With DFT-PBEsol, we obtain for PtCu5 (space group P-3m1) a lattice constant a of 2.611 Å, a c-axis length of 12.48 Å, a density ρ of 11.55 g cm⁻³, a ⟨dNN⟩ of 2.530 Å and a shortest interatomic distance of 2.510 Å. Calculations on Ga₂AlAs₃ (space group Imm2, no. 44) with DFT-PBE yield a lattice constant a of 4.076 Å, a unit-cell parameter b of 12.21 Å and a c-axis length of 5.750 Å. With DFT-PBEsol, we obtain for Zr2N (space group P42/mnm) a lattice constant a of 5.370 Å and a c-axis length of 3.275 Å. With DFT-PBEsol, we obtain for a nanosheet of VCr₂Se₂Te₄ a lattice constant a of 3.452 Å, a unit-cell parameter b of 18.08 Å, a ⟨dNN⟩ of 2.522 Å, a vertical distance between the top and bottom atoms of 3.627 Å and an average nearest-neighbor distance around Se (CN = 3) of 2.438 Å.